Formula & System & Functional & Remark & Result \\
\hline
aqueous [Cu(C6H6O7)(H2O)3] & octahedral, doublet, ligand bound by 1 alcohol OH and 2 carboxyl O, protonated at carboxyl O and coordinated alcohol O; ligand, in any protonation state: citrate & B3LYP-D4/C-PCM with no outer waters & - & O–H bond length for the most positively charged H 0.972 Å; zero-point vibrational energy (ZPVE) 534.7 kJ mol⁻¹; ligancy of Cu 6 \\
V_Sn in free-standing monolayer SnS (puckered) & - & r2SCAN+rVV10 & one charge is never the lowest in HSE06 (negative U); such values missed their lab check & (1−/2−) defect level above the top of the valence band 0.82 eV; (1−/2−) defect level below the bottom of the conduction band 1.05 eV; ε(-1/-2) − E_vac -4.13 eV \\
the gas-phase dissociation ZnCl2(PMe3)⁻ → ZnCl(PMe3) + Cl⁻ & - & ωB97M-V//ωB97X-D3(BJ) & not checked against measurements & dissociation energy (T = 0 K) 1.51 eV \\
gas-phase dissociation B(NMe2)2 → B(NMe2) + NMe2 & - & B2GP-PLYP-D3(BJ)//ωB97X-D3(BJ) & not checked against measurements & BDE(0 K) 3.34 eV \\